DFT results

DFT (r2SCAN) run on TaNiAl in Cmcm (remark: the magnetic order is undecided) finished: maximum local moment m_max = 0.29 μB, magnetization = 0.00 T, magnitude of the spin polarisation of the Fermi-level density of states = 0.00 %, energy by which FM order is favored over the best competing order = -3 meV per magnetic atom
DFT (PBEsol) run on MoSi2-type Au₂Al(211) slab finished: work function φ = 4.69 eV
DFT (r2SCAN) run on Li5Zn2N3 in R3m finished: E_form = -0.43 eV atom⁻¹
r2SCAN+rVV10 run on KBa₆MgBi₃Te₃ in #146 finished: E_form = -1.43 eV atom⁻¹
DFT (r2SCAN) run on BaCaSi in Pnma finished: volume per atom = 33.0 Å^3/atom
r2SCANh run on Lu₁₆W₇ReO₄₇N in #1 finished: calculated bandgap energy = 2.40 eV
r2SCAN+D4 run on LaF₃ in #194 finished: E_form = -4.29 eV atom⁻¹ [lab value: LaF3 (P-3c1): formation enthalpy -1699 kJ/mol]
DFT (r2SCAN) run on Mg₆Ti₉N₁₆ in #10 finished: D_calc = 4.25 g/cc, energy relative to competing phases = 32 meV atom⁻¹, E_coh per atom = 5.73 eV atom⁻¹
DFT (r2SCAN) run on Ca3Be4P4F2 in I4/mmm finished: volume per atom = 15.0 Å^3/atom
a learned potential, on a structure that the potential relaxed and DFT didn't run on CsCu₄Sn₅ in #187 finished: mean atomic volume of the structure optimised with a machine-learned potential and not with DFT = 23.12 Å^3/atom, MLFF formation energy E_form of the MLFF-optimised structure without DFT re-optimisation = -0.029 eV atom⁻¹, MLIP energy above competing phases (MLIP-relaxed structure, no DFT relaxation) = 103 meV atom⁻¹
DFT (r2SCAN) run on AgBO₂ in #9 finished: energy of the next band above the CBM at the same k-point, relative to the CBM = 2.49 eV, minimum VB1–VB2 splitting over states near the VBM = 1.47 eV, hole effective mass in the lightest direction = 0.62 mₑ, maximum eigenvalue of the hole effective-mass tensor = 13.78 mₑ, energy separation between the VBM and the opposite-spin valence band edge = 0.00 eV, energy separation to the next band at the valence band maximum = 1.57 eV
DFT (r2SCAN) run on TcFe₂Co in #225 finished: volume per atom = 12.4 Å^3/atom